Calculated properties

PBEsol run on Hg3STe2 [P3m1, no. 156], -0.75% strain applied along the [0001] axis finished: lowest ω_opt(Γ) (< 0 if imaginary) = 16.81 cm^-1
PBE run on Mg2CdZnSe4 [Pm] finished: lowest ω_opt(Γ) (< 0 if imaginary) = 41.90 cm^-1, mean clamped-ion dielectric constant = 5.817
SevenNet-l3i5 (machine-learned potential) run on PbSrHfTiO6 [Pmm2] finished: lowest ω_opt(Γ) (< 0 if imaginary) = 28.16 cm^-1
PBEsol run on Ge3Si [P3m1, no. 156], +1.5% (0001) biaxial strain finished: lowest ω_opt(Γ) (< 0 if imaginary) = 49.53 cm^-1
PET-OMat-S (machine-learned potential) run on tetragonal barium titanate [P4mm, no. 99] finished: lowest ω_opt(Γ) (< 0 if imaginary) = -140.1 cm^-1
r2SCAN run on HfZrN2 [P4/mmm, no. 123], -1% strain applied along the [100] axis finished: lowest ω_opt(Γ) (< 0 if imaginary) = 176.2 cm^-1
LDA run on PbMgS2 [R-3m, no. 166] finished: lowest ω_opt(Γ) (< 0 if imaginary) = 94.97 cm^-1
PET-OMat-S (machine-learned potential) run on iron(III) tantalate [P2_1/c, no. 14] finished: lowest ω_opt(Γ) (< 0 if imaginary) = 65.87 cm^-1